Calculations on the (001) facet of Au6W7Ta8 (space group Fmmm) with r2SCAN meta-GGA yield an electron work function of 4.98 eV. Calculations on TlTe2 (space group Pnnm) with r2SCAN+rVV10 yield a volume per atom of 37.7 A^3/atom. With r2SCAN+rVV10, we obtain for the (010) facet of PdBa2H4 (space group P2_1/c) a surface energy per unit area of 0.68 J/m². With DFT (PBEsol), we obtain for ZrSb2 (space group I4/mcm) a G-modulus of 56 GPa and a Young's modulus of elasticity of 142 GPa.